Computed values

Compound	Symmetry	Theory	Bandgap calculated with spin–orbit coupling (SOC) [eV]
SrCuBi	P-6m2	HSE06	0.00
ordered LaAuSn$_{0.5}$Si$_{0.5}$	P3m1	r2SCAN	0.00